- Al substituted for one N atom in the top plane of the N-terminated ε-TaN(101̄1) surface, Al shifts off the site during geometry optimization: rev-vdW-DF2 (remark: metastable, as the impurity lies lower away from the site) distance from Al to the nearest Ta 2.84 Å